DFT results

| compound | symmetry | system | functional | result |
|---|---|---|---|---|
| IrSF | No. 160 | iodine substituting for sulfur, 1 in 16 | TASK | total magnetic moment per cell 0.994 μ_B; largest atomic spin magnetic moment 0.195 μ_B |
| TiNb<sub>4</sub>(100) | No. 12 | 13.4 Å film | r2SCAN+rVV10 | DOS within ~0.2 eV of E<sub>F</sub> 1.269 states/eV per atom |